Simulation summary

We ran LDA on fluorite-type CoSi₂ in Fm-3m, No. 225 (-0.8% isotropic strain within the (110) plane) (remark: without LO-TO splitting) and found that its highest phonon wavenumber at q = 0 (without LO–TO splitting) is 359 cm^-1.
When Au4InSn in C2 is calculated with PBEsol, the V/N is 19.4 Å3/atom.
We ran HSE03 on AlTaCl₈ in P2, No. 3 and found that its calculated min. direct gap is 3.656 eV.
We ran PBE on ZrSi₂Nb₂N₅ in R3m, No. 160 (remark: doubtful) and found that its N(E) within ~0.2 eV of E_F is 0.353 states/eV per atom.
We ran PBEsol on CrNiF₄ in Cmmm, No. 65 (remark: not the ground state) and found that its N(E) within ~0.2 eV of E_F is 0.652 states/eV per atom and its electron spin polarization in an energy window around E_F is -50.54 %.
When CsCu₂Br₃ in Cmcm, No. 63 (same cell size and shape as CsCu₂I₃) is calculated with AM05, the orientationally averaged effective hole mass (harmonic average) is 2.521 mₑ.
When Pb₄SSe₂Te in C2/m, No. 12 (+1% axial strain in the [010] direction) is calculated with PBEsol (remark: doubtful: the gap is so narrow that the bands may be inverted), the effective mass of electrons is 0.11 mₑ.
When BaSrTi₂O₆ in Cm, No. 8 ((001)-plane biaxial strain: +4.5%, cell clamped out of plane) is calculated with PBEsol, the strain energy per atom is 34.29 meV/atom and the half-trace of the in-plane stress tensor (compression negative) is 8.649 GPa.
We ran r2SCAN+rVV10 on InBNAs in P3m1, No. 156 (under 1 GPa) and found that its N(E) within ~0.2 eV of E_F is 0.356 states/eV per atom.
We ran MACE-MPA-0 (machine-learned potential) on Ca₃Ag₃PAs₂ in P-6, No. 174 and found that its formation energy from the elements is -0.77 eV atom⁻¹.
When half-Heusler NdPdBi is calculated with PBE (remark: not the ground state), the net magnetic moment μ is 1.07 μB per atom.
We ran r2SCAN on LiAuTa₂O₆ in R3, No. 146 (remark: doubtful: it includes the strain energy of another functional's geometry) and found that its formation energy from the elements is -2.37 eV atom⁻¹.
We ran PBE on Ba2Pd7Hg3O14 in C2/m (+2.4% uniaxial strain along [001]) and found that its largest Hg–ligand distance in the first coordination shell is 2.412 Å and its mean transverse strain ε_trans is -1.205 %.
We ran r2SCAN on ScRuGe in P-62m, No. 189 (-1.2% isotropic strain within the (0001) plane) and found that its N(E) within ~0.2 eV of E_F is 0.288 states/eV per atom and its half-trace of the in-plane stress tensor (compression negative) is -3.339 GPa.
When Hf₂ZrTiO₈ in Pm, No. 6 (-1.5% isotropic strain within the (001) plane) is calculated with MACE-MPA-0 (machine-learned potential), the V/N is 11.4 Å3/atom.
We ran LDA (VWN) on HfZr2NbO8 in P-4m2 (remark: doubtful) and found that its N(E) within ~0.4 eV of E_F is 0.254 states/eV per atom.
We ran PBEsol on Cd3MgSe3Te in P3m1 (+1.5% uniaxial strain along [11-20]) and found that its effective mass of electrons is 0.08 mₑ.
We ran PET-OMat-S (machine-learned potential) on SnGeN₂ in R3m, No. 160 and found that its softest optical mode frequency at q = 0 (negative if unstable) is 87.56 cm^-1.
We ran HSE06 on a sheet of GeSSe (remark: doubtful) and found that its EA is 5.79 eV.
When IrS2 in Pnnm is calculated with PBEsol, the N(E) within ~0.2 eV of E_F is 0.780 states/eV per atom.
When Sr₂ZrRuO₆ in P4/mmm, No. 123 (under 8 GPa) is calculated with PBE, the electron spin polarization in an energy window around E_F is 2.57 %.
When FeCo2Ni in Pmm2 is calculated with PBEsol, the net magnetic moment μ is 1.55 μB per atom.
We ran PBEsol on TiZrO4 in R-3m (at 3 GPa) and found that its V/N is 9.8 Å3/atom.
We ran MACE-MPA-0 (machine-learned potential) on Li₃Na in Fm-3m, No. 225 and found that its G_H is 4.46 GPa, its E_Hill is 11.73 GPa, its single-crystal elastic constant C11 is 12.31 GPa, its single-crystal elastic constant C12 is 9.62 GPa, its single-crystal elastic constant C44 is 9.36 GPa and its isotropic Poisson ratio (VRH) is 0.314.